First-principles data

1. gaseous In(O)H, name: hydridooxoindium: binary-encounter-Bethe (BEB) theory on G0W0 levels//ωB97X-D3(BJ) (remark: not checked against measurements) electron-impact ionization rate constant (Maxwellian EEDF, T_e = 2 eV) 3e-16 m³/s, electron-impact ionization rate constant (Maxwellian EEDF, T_e = 3 eV) 2.1e-15 m³/s, electron-impact ionization rate constant (Maxwellian EEDF, T_e = 5 eV) 1.1e-14 m³/s, electron-impact ionization rate constant (Maxwellian EEDF, T_e = 10 eV) 5.2e-14 m³/s
2. gaseous Hnacnac, name: N,N'-dimethyl-2,4-pentanediimine (enamine): binary-encounter-Bethe (BEB) theory on G0W0 levels//ωB97X-D3(BJ) (remark: not checked against measurements) electron-impact ionization rate constant (Maxwellian EEDF, T_e = 2 eV) 1.1e-15 m³/s, electron-impact ionization rate constant (Maxwellian EEDF, T_e = 3 eV) 6.7e-15 m³/s, electron-impact ionization rate constant (Maxwellian EEDF, T_e = 5 eV) 3.7e-14 m³/s, electron-impact ionization rate constant (Maxwellian EEDF, T_e = 10 eV) 1.8e-13 m³/s
3. gaseous ZrCl3(NCO), name: trichloro(isocyanato)zirconium: binary-encounter-Bethe (BEB) theory on G0W0 levels//ωB97X-D3(BJ) (remark: not checked against measurements) electron-impact ionization rate constant (Maxwellian EEDF, T_e = 2 eV) 2.5e-16 m³/s, electron-impact ionization rate constant (Maxwellian EEDF, T_e = 3 eV) 2.7e-15 m³/s, electron-impact ionization rate constant (Maxwellian EEDF, T_e = 5 eV) 2.1e-14 m³/s, electron-impact ionization rate constant (Maxwellian EEDF, T_e = 10 eV) 1.2e-13 m³/s
4. gaseous SiMe2Ph, name: dimethyl(phenyl)silicon: binary-encounter-Bethe (BEB) theory on G0W0 levels//ωB97X-D3(BJ) (remark: not checked against measurements) electron-impact ionization rate constant (Maxwellian EEDF, T_e = 2 eV) 1.2e-15 m³/s, electron-impact ionization rate constant (Maxwellian EEDF, T_e = 3 eV) 7.2e-15 m³/s, electron-impact ionization rate constant (Maxwellian EEDF, T_e = 5 eV) 4e-14 m³/s, electron-impact ionization rate constant (Maxwellian EEDF, T_e = 10 eV) 1.9e-13 m³/s
5. gaseous C5Me5, name: pentamethylcyclopentadienyl radical: binary-encounter-Bethe (BEB) theory on G0W0 levels//ωB97X-D3(BJ) (remark: not checked against measurements) electron-impact ionization rate constant (Maxwellian EEDF, T_e = 2 eV) 1.3e-15 m³/s, electron-impact ionization rate constant (Maxwellian EEDF, T_e = 3 eV) 7.7e-15 m³/s, electron-impact ionization rate constant (Maxwellian EEDF, T_e = 5 eV) 4.2e-14 m³/s, electron-impact ionization rate constant (Maxwellian EEDF, T_e = 10 eV) 2e-13 m³/s
6. gaseous Cr(CO)5(NCMe), name: (acetonitrile)pentacarbonylchromium: binary-encounter-Bethe (BEB) theory on G0W0 levels//ωB97X-D3(BJ) (remark: not checked against measurements) electron-impact ionization rate constant (Maxwellian EEDF, T_e = 2 eV) 1.1e-15 m³/s, electron-impact ionization rate constant (Maxwellian EEDF, T_e = 3 eV) 6.2e-15 m³/s, electron-impact ionization rate constant (Maxwellian EEDF, T_e = 5 eV) 3.3e-14 m³/s, electron-impact ionization rate constant (Maxwellian EEDF, T_e = 10 eV) 1.7e-13 m³/s
7. gaseous SiFClI2, name: chlorofluorodiiodosilane: binary-encounter-Bethe (BEB) theory on G0W0 levels//ωB97X-D3(BJ) (remark: not checked against measurements) electron-impact ionization rate constant (Maxwellian EEDF, T_e = 2 eV) 5.6e-16 m³/s, electron-impact ionization rate constant (Maxwellian EEDF, T_e = 3 eV) 4.6e-15 m³/s, electron-impact ionization rate constant (Maxwellian EEDF, T_e = 5 eV) 2.8e-14 m³/s, electron-impact ionization rate constant (Maxwellian EEDF, T_e = 10 eV) 1.4e-13 m³/s
8. gaseous TiF4(NHMe2), name: (dimethylamine)tetrafluorotitanium: binary-encounter-Bethe (BEB) theory on G0W0 levels//ωB97X-D3(BJ) (remark: not checked against measurements) electron-impact ionization rate constant (Maxwellian EEDF, T_e = 2 eV) 8.8e-17 m³/s, electron-impact ionization rate constant (Maxwellian EEDF, T_e = 3 eV) 1.2e-15 m³/s, electron-impact ionization rate constant (Maxwellian EEDF, T_e = 5 eV) 1.1e-14 m³/s, electron-impact ionization rate constant (Maxwellian EEDF, T_e = 10 eV) 7.9e-14 m³/s
9. gaseous Ru(iPrCp), name: (isopropylcyclopentadienyl)ruthenium: binary-encounter-Bethe (BEB) theory on G0W0 levels//ωB97X-D3(BJ) (remark: not checked against measurements) electron-impact ionization rate constant (Maxwellian EEDF, T_e = 2 eV) 3.4e-15 m³/s, electron-impact ionization rate constant (Maxwellian EEDF, T_e = 3 eV) 1.6e-14 m³/s, electron-impact ionization rate constant (Maxwellian EEDF, T_e = 5 eV) 6.6e-14 m³/s, electron-impact ionization rate constant (Maxwellian EEDF, T_e = 10 eV) 2.6e-13 m³/s
10. gaseous RhBr(CO), name: bromo(carbonyl)rhodium: binary-encounter-Bethe (BEB) theory on G0W0 levels//ωB97X-D3(BJ) (remark: not checked against measurements) electron-impact ionization rate constant (Maxwellian EEDF, T_e = 2 eV) 5.9e-16 m³/s, electron-impact ionization rate constant (Maxwellian EEDF, T_e = 3 eV) 4.1e-15 m³/s, electron-impact ionization rate constant (Maxwellian EEDF, T_e = 5 eV) 2.3e-14 m³/s, electron-impact ionization rate constant (Maxwellian EEDF, T_e = 10 eV) 1e-13 m³/s
11. gaseous ZrCpH2, name: (cyclopentadienyl)dihydridozirconium: binary-encounter-Bethe (BEB) theory on G0W0 levels//ωB97X-D3(BJ) (remark: not checked against measurements) electron-impact ionization rate constant (Maxwellian EEDF, T_e = 2 eV) 1.3e-15 m³/s, electron-impact ionization rate constant (Maxwellian EEDF, T_e = 3 eV) 7.4e-15 m³/s, electron-impact ionization rate constant (Maxwellian EEDF, T_e = 5 eV) 3.7e-14 m³/s, electron-impact ionization rate constant (Maxwellian EEDF, T_e = 10 eV) 1.5e-13 m³/s
12. gaseous AlCp, name: (cyclopentadienyl)aluminium: binary-encounter-Bethe (BEB) theory on G0W0 levels//ωB97X-D3(BJ) (remark: not checked against measurements) electron-impact ionization rate constant (Maxwellian EEDF, T_e = 2 eV) 1.1e-15 m³/s, electron-impact ionization rate constant (Maxwellian EEDF, T_e = 3 eV) 6.6e-15 m³/s, electron-impact ionization rate constant (Maxwellian EEDF, T_e = 5 eV) 3.2e-14 m³/s, electron-impact ionization rate constant (Maxwellian EEDF, T_e = 10 eV) 1.3e-13 m³/s